Simulation summary

lanthanum ruthenium scandium selenide (La2RuScSe6) (Fm-3m), pressurized to 1 GPa | PBEsol | cell length a: 9.809 Å | density ρ: 6.318 g/cm3 | mean nearest-neighbour distance: 2.619 Å | mean bond length between the Ru site and its 6 nearest neighbours: 2.391 Å
87R-SiC (R3m), (0001) in-plane biaxial strain of +0.8% | HSE06 | cell length a: 3.098 Å | lattice parameter c: 218.3 Å | density ρ: 3.192 g/cm3 | mean nearest-neighbour distance: 1.889 Å | d_min(Si–first shell): 1.886 Å | maximum first-shell bond length around silicon: 1.895 Å [experimental value: unstrained SiC (4H, P63mc): density 3.2 g/cm³; unstrained SiC (87R, R3m): a = 3.073, c = 218.657 Å]
WRu2Ni intermetallic (P4/mmm) | r2SCAN | cell length a: 3.826 Å | lattice parameter c: 3.648 Å | density ρ: 13.82 g/cm3 | mean nearest-neighbour distance: 2.643 Å
La10Ag8ZnCu intermetallic (I4/mmm) | r2SCAN | cell length a: 5.365 Å | lattice parameter c: 37.90 Å | density ρ: 7.246 g/cm3 | mean nearest-neighbour distance: 3.271 Å
NiAs-type NbS, pressurized to 7.5 GPa | r2SCAN | cell length a: 3.249 Å | lattice parameter c: 6.579 Å | density ρ: 6.901 g/cm3 | mean nearest-neighbour distance: 2.495 Å | d_min(Nb–first shell): 2.495 Å | maximum first-shell bond length around niobium: 2.495 Å [experimental value: NbS (NiAs type, P63/mmc) at ambient pressure: a = 3.32, c = 6.46 Å]
C4Si (R3m), -1.2% strain applied along the [0001] axis | r2SCAN | cell length a: 2.772 Å | lattice parameter c: 33.83 Å | density ρ: 3.368 g/cm3 | mean nearest-neighbour distance: 1.600 Å | d_min(Si–first shell): 1.757 Å | maximum first-shell bond length around silicon: 1.868 Å
La4ZnCd2HgSi4 (C2) | r2SCAN | cell length a: 6.203 Å | unit cell dimension b: 15.26 Å | lattice parameter c: 6.199 Å | density ρ: 6.559 g/cm3 | mean nearest-neighbour distance: 2.759 Å | conventional unit-cell parameter β: 91.12 deg
Cd4S2SeTe (P3m1) | PBEsol | cell length a: 4.271 Å | lattice parameter c: 13.98 Å | density ρ: 5.414 g/cm3 | mean nearest-neighbour distance: 2.580 Å | d_min(Cd–first shell): 2.524 Å | maximum first-shell bond length around cadmium: 2.808 Å
Fe2Co2Pd3 intermetallic (R3m), (0001) in-plane biaxial strain of +1.6% | PBEsol | cell length a: 2.711 Å | lattice parameter c: 42.78 Å | density ρ: 10.04 g/cm3 | mean nearest-neighbour distance: 2.469 Å | d_min(Pd–first shell): 2.590 Å | maximum first-shell bond length around palladium: 2.798 Å
VWMoMn intermetallic (P42/mmc), +1% strain applied along the [001] axis | r2SCAN | cell length a: 4.269 Å | lattice parameter c: 6.123 Å | density ρ: 11.48 g/cm3 | mean nearest-neighbour distance: 2.627 Å | d_min(Mn–first shell): 2.627 Å | maximum first-shell bond length around manganese: 2.627 Å
NiMoF6 (R-3) | HSE06 | cell length a: 5.208 Å | lattice parameter c: 13.90 Å | density ρ: 4.097 g/cm3 | mean nearest-neighbour distance: 1.958 Å | d_min(Mo–first shell): 1.951 Å | maximum first-shell bond length around molybdenum: 1.951 Å
Ge2MnSe4 (C2/m), parallel spins | rev-vdW-DF2 | cell length a: 6.365 Å | unit cell dimension b: 3.675 Å | lattice parameter c: 13.32 Å | density ρ: 5.572 g/cm3 | mean nearest-neighbour distance: 2.534 Å
lanthanum nickel vanadium oxide (La2NiVO6) (R-3), pressurized to 4.5 GPa | r2SCAN | cell length a: 5.503 Å | lattice parameter c: 13.19 Å | density ρ: 6.963 g/cm3 | mean nearest-neighbour distance: 2.019 Å | d_min(O–first shell): 1.911 Å | maximum first-shell bond length around oxygen: 2.017 Å
InGa5Al2As8 (C2), at 4.5 GPa | HSE06 | cell length a: 7.964 Å | unit cell dimension b: 11.25 Å | lattice parameter c: 7.966 Å | density ρ: 5.199 g/cm3 | mean nearest-neighbour distance: 2.421 Å | d_min(Ga–first shell): 2.392 Å
calcium gold zinc antimonide (Ca2AuZn2Sb3) (P63/mmc), pressurized to 0.5 GPa | PBEsol | cell length a: 4.528 Å | lattice parameter c: 22.39 Å | density ρ: 6.460 g/cm3 | mean nearest-neighbour distance: 2.807 Å | mean bond length between the Ca site and its 12 nearest neighbours: 3.367 Å
barium tin oxide (BaSnO3) (R-3), pressurized to 10 GPa | HSE06 | cell length a: 5.585 Å | lattice parameter c: 16.45 Å | density ρ: 6.816 g/cm3 | mean nearest-neighbour distance: 2.130 Å [experimental value: BaSnO3 (Pm-3m) at ambient pressure: density 7.23 g/cm³ (calculated from lattice parameter)]